DFT results

r²SCAN run on F at the Σ9 (221)[11̄0] symmetric tilt grain boundary in fcc Cu, segregant areal density 1.3 nm^-2 (remark: this method missed its lab check) finished: energy change on moving the solute from its most stable bulk Cu site to the most stable segregation site (negative if bound) = -0.73 eV